## Au3 Sb1 Sn3 [P21/m, no. 11]
DFT-r2SCAN results
cell volume per atom: 25 Å3/atom

## Ca2 Rh1 Sn6 [Amm2, no. 38]
DFT-r2SCAN results
cell volume per atom: 27 Å3/atom